With DD-PBE0, we obtain for substitutional N on the O site in amorphous In-Ga-O (In:Ga = 2:1) (remark: a learned potential made the glass; not checked against measurements, and a related check on crystals missed; the sites that gave a value needn't be typical) an O vacancy filling energy standard deviation across sites (½N2 as the source, initial charge 0, final charge -1, Fermi energy at the CBM) of 0.66 eV and an O vacancy filling energy standard deviation across sites (½N2 as the source, initial charge +2, final charge -1, Fermi energy at the CBM) of 0.69 eV.
Calculations on HCOOH adsorbed at the bare (-111) face of monoclinic HfO2 (coverage 0.76 per nm², intact) with r2SCAN+rVV10 (remark: at best metastable, as a reacted form is lower in r2SCAN+rVV10) yield an E_def(surface) of 1.64 eV, a distortion energy of the adsorbate, E_dist,ads of 2.55 eV, an adsorbate-surface interaction energy E_int at the adsorbed geometry of -5.93 eV, a change in nonlocal dispersion energy on adsorption of -0.31 eV, a ΔZPVE upon adsorption of 0.08 eV and a highest harmonic wavenumber of the adsorbate of 3796 cm⁻¹.
Calculations on the surface reaction MoO_ad → Mo_ad + O_ad on C/Mo(110) (C precoverage 7.1 atoms nm⁻²) (1.12 nm² cell) with r2SCAN+rVV10//rev-vdW-DF2 (remark: the same calculation in rev-vdW-DF2 missed its lab check on clean surfaces' barriers; the surface itself rearranges; the layer rearranges into a lower form than its reference; the layer has a lower arrangement that the search missed; the layer rearranges into a higher form than its reference, and a lower one may exist; the search may have missed a lower arrangement of the layer; may include a further rebuilding of the surface; only an estimate, as no saddle converged) yield a reverse barrier referenced to the products adsorbed separately of 1.14 eV.
With ωB97M-V//ωB97X-D3(BJ), we obtain for the gas-phase dissociative ionization e⁻ + LaH(NHMe)2 → La(NHMe)2 + H⁺ + 2 e⁻ (remark: not checked against measurements) a thermochemical threshold Eth(0 K) of 16.47 eV.
With ωB97M(2)//PBE0-D3(BJ), we obtain for the gas-phase reaction GeMe3(SH) → GeMe3 + SH (remark: not checked against measurements) a bond dissociation enthalpy at 298 K of 354.0 kJ mol⁻¹.
Calculations on an In atom (neighbours O at 2.06, 2.07, 2.08 and 2.09 Å; H at 1.96 Å; nearest metal Zn at 2.85 Å; 1.96 Å from the defect) at interstitial H (charge 0; as H on metal; nearest metals Zn at 1.7 Å, In at 2.0 Å, Zn at 2.3 Å, In at 2.8 Å and In at 2.9 Å) in amorphous In-Zn oxide (In:Zn = 1:2) with HSE06 on r2SCAN geometries (remark: a learned potential made the glass; the structure isn't a minimum in HSE06; this method's Ga and In couplings were 30 to 70% too small in two measured radicals; the isotropic part lacks core polarization; this form is never the stable one in HSE06) yield a ¹¹⁵In Fermi contact hyperfine coupling of -295 MHz, a ¹¹⁵In hyperfine coupling tensor principal component (smallest in magnitude) of -258 MHz, an A_mid(¹¹⁵In) (hyperfine principal value of intermediate magnitude) of -308 MHz and a principal value of A(¹¹⁵In) with the largest magnitude of -321 MHz.
With LAK + Boltzmann transport with a constant mean free path, we obtain for hexagonal Mg3Au [No. 194] (r2SCAN structure) (remark: not checked against measurements) a three-axis-averaged transverse orbital Δρ/ρ(0) at Bℓ = 100 T nm (ℓ the mean free path) of 1.8 %, a three-axis-averaged transverse orbital Δρ/ρ(0) at Bℓ = 1000 T nm (ℓ the mean free path) of 39 %, an orbital Δρ/ρ (B ∥ I, three-axis average, Bℓ = 100 T nm) of 0.79 % and an orbital Δρ/ρ (B ∥ I, three-axis average, Bℓ = 1000 T nm) of 12 %.
With HSE06 on r2SCAN geometries, we obtain for an O atom (bonded to 4 Zn; 3.86 Å from the defect) at interstitial H (charge -1; as a hydroxyl; nearest metals Zn at 2.2 Å, In at 2.4 Å, Zn at 2.5 Å, In at 2.6 Å and Zn at 2.6 Å) in amorphous In-Zn mixed oxide with a molar In-to-Zn ratio of 1:3 (remark: such values missed their lab check; a learned potential made the glass; it may ionize in a larger cell; metals trap two of the electrons, and in HSE06 such forms are almost never as stable as charge +1; includes a lasting rearrangement of the glass) a ¹⁷O quadrupole coupling constant (C_Q) of 2.78 MHz.